First-principles data

r²SCAN+rVV10 predicts that a vacuum-separated ZrO₂ (100) slab containing 3 cation layers and constructed from the monoclinic structure (space group P21/c) (before adsorption) (remark: not checked against measurements; it may have no barrier to the lower form; only metastable) has an E − E_min (E_min: lowest energy found for this film) of 336 meV per cation.